atomic Cl adsorbed on Co/Si-terminated CoSi(100) precovered with 15.4 H per nm², 1.17 nm² cell by optB88-vdW//rev-vdW-DF2 (remark: the same calculation in rev-vdW-DF2 missed its lab check on clean surfaces) -> ΔE_ads (negative for stable adsorption) -2.87 eV, coverage-induced change in adsorption energy from the clean surface (positive if weaker) 0.54 eV
CO adsorbed on zinc-blende ZnS(110), with one H2S for each top Zn, a third of them split into SH and H, coverage 0.82 per nm², intact by RPBE-D3//r2SCAN+rVV10 (remark: not checked against measurements; the surface is metastable, as it has a lower form) -> binding energy to the surface (negative if bound) -0.19 eV
RhF₆ on Al-precovered Rh(111) (11.9 Al/nm²), 1.01 nm² cell by rev-vdW-DF2 (remark: this method missed its lab check on clean surfaces; it may split as it lands; the search may have missed a lower arrangement of the layer) -> ΔE_ads (negative for stable adsorption) -8.63 eV, coverage-induced change in adsorption energy from the clean surface (positive if weaker) -4.55 eV
MoO2I2 adsorbed on Mo(110) precovered with 5.3 I per nm², 1.12 nm² cell by RPBE//rev-vdW-DF2 (remark: the same calculation in rev-vdW-DF2 missed its lab check on clean surfaces; the layer rearranges into a higher form than its reference, and a lower one may exist) -> ΔE_ads (negative for stable adsorption) -0.36 eV
ClF₃ on fluorinated anatase TiO₂(101) (5.2 terminal and 5.2 bridging F per nm²), coverage 0.86 per nm², intact by ωB97M-V//r2SCAN+rVV10 (remark: not checked against measurements) -> binding energy to the surface (negative if bound) -0.30 eV
O₂ on Cl-precovered Ir(111) (7.8 Cl/nm²), 1.03 nm² cell by optB88-vdW//rev-vdW-DF2 (remark: the same calculation in rev-vdW-DF2 missed its lab check on clean surfaces; the layer rearranges into a higher form than its reference, and a lower one may exist; the search may have missed a lower arrangement of the layer) -> ΔE_ads (negative for stable adsorption) -0.99 eV, coverage-induced change in adsorption energy from the clean surface (positive if weaker) 0.61 eV
NH₃ on CH₃/Ru(0001) at a precoverage of 6.9 CH₃/nm², 1.02 nm² cell by r2SCAN+rVV10//rev-vdW-DF2 (remark: the same calculation in rev-vdW-DF2 missed its lab check on clean surfaces) -> ΔE_ads (negative for stable adsorption) -0.91 eV, coverage-induced change in adsorption energy from the clean surface (positive if weaker) 0.39 eV
RuO₄ on unpassivated, bare Cu(100), coverage 0.99 per nm², intact by rev-vdW-DF2 (remark: the same calculation in r2SCAN+rVV10 missed its lab check) -> binding energy to the surface (negative if bound) -2.68 eV